DFT results

| crystal | system | method | result |
|---|---|---|---|
| gaseous ReO2(OH) | name: hydroxodioxorhenium | ωB97M-V//ωB97X-D3(BJ) | Re 5d component of the MO emptied upon vertical ionization 62 %; Re 6s component of the MO emptied upon vertical ionization 29 %; O 2p component of the MO emptied upon vertical ionization 8 %; r.m.s. radius of the orbital that loses an electron on vertical ionisation 1.4 angstrom |
| gaseous ReCl5 | name: rhenium pentachloride | ωB97M-V//ωB97X-D3(BJ) | Re 5d component of the MO emptied upon vertical ionization 55 %; Cl 3p component of the MO emptied upon vertical ionization 44 %; r.m.s. radius of the orbital that loses an electron on vertical ionisation 1.9 angstrom |
| gaseous ReI4 | name: rhenium tetraiodide | ωB97M-V//ωB97X-D3(BJ) | Re 5d component of the MO emptied upon vertical ionization 50 %; I 5p component of the MO emptied upon vertical ionization 46 %; r.m.s. radius of the orbital that loses an electron on vertical ionisation 2.2 angstrom |